First-principles data

Crystal	Space group	Functional	E_form [eV per atom]
CH2B3N3	Pmm2, No. 25	r2SCAN+rVV10	-1.00